DFT results

Task: estimate the DD-PBE0 on HSE06 geometries result for Si on Hf's site next to W on Hf's site in HfZrO4 (space group Pc) (polar orthorhombic phase, Hf and Zr in alternate (001) planes, charge 0, spin 1, about C1 symmetry, nucleus: Zr with 7 O at 2.11 to 2.30 Å, 3.36 Å from the atom with the most spin) (remark: hardly checked against measurements for such a metal; the isotropic part lacks core polarization).
Answer: axial ⁹¹Zr hyperfine coupling b (A∥ = a + 2b) -0.51 MHz

Task: estimate the r2SCAN on HSE06 geometries result for the C_{O}–Cl_{O} complex in monoclinic ZrO2 (charge 0, spin 1/2, on the O site with 4 Zr at a mean 2.21 Å and the O site with 3 Zr at a mean 2.09 Å, about C1 symmetry, nucleus: Zr with 6 O at 2.09 to 2.23 Å, 1 C at 2.27 Å and 1 Cl at 3.24 Å, 2.27 Å from the atom with the most spin) (remark: this charge is never the stable one; the isotropic part lacks core polarization; in a test radical the isotropic part was over 25% off the all-electron value).
Answer: axial ⁹¹Zr hyperfine coupling b (A∥ = a + 2b) -1.44 MHz